Calculations on Ni₂PAs (No. 38) (under biaxial strain of -1% in the (001) plane) with PBEsol yield a longest center-to-vertex distance in the P coordination polyhedron of 2.364 Å and an out-of-plane strain ε⊥ for the (001) orientation of 1.136 %. Calculations on GaAl₂PAs₂ (No. 8) (under biaxial strain of -1.5% in the (001) plane) with PBEsol yield a longest center-to-vertex distance in the P coordination polyhedron of 2.370 Å and an out-of-plane strain ε⊥ for the (001) orientation of 1.214 %.